Simulation summary

Q: What does HISS give for an O vacancy with 2 N in place of 2 O beside it near the interface of amorphous SiO2 on β-Ga2O3(-201) (1.0 Å into the β-Ga2O3 from interface 1) (remark: one site in one model; shallow levels aren't counted; probably a metastable form; a more oxidized form may be more stable)?
A: The thermodynamically stable charge state with Fermi level at the valence band edge of β-Ga₂O₃ is 4 e.